TPSS predicts that B3 C1 Cr8 (space group P422) (remark: doubtful: it includes the strain energy of another functional's geometry) has an enthalpy of mixing ΔH_mix from the I4/mcm end members Cr₂B and Cr₂C of -4.453 meV atom⁻¹.
HISS predicts that the (100) Mo2 Nb1 W1 surface (space group Immm) (7.9 Å film) has a density of states within about 0.2 eV of the Fermi energy of 0.563 states/eV per atom.
SOGGA11 gives Sb_Pd× (5-fold site) in Ca1 Pd3 Sb4 Sr2 (space group P4̄m2) (30-atom cell) a density of states within about 0.4 eV of the Fermi energy of 0.418 states/eV per atom.
DFT-HSE06 predicts that Ge2 Si9 Sn1 (space group R3) has a unit cell dimension a of 6.789 angstrom and a unit-cell parameter c of 19.43 angstrom.